formula; symmetry; case; theory; formation energy [eV]
MgHgZn4S6; P3m1; neutral S vacancy (site 2 of 6), 36-atom cell, from the pure elements; MACE-MPA-0 (machine-learned potential); 3.61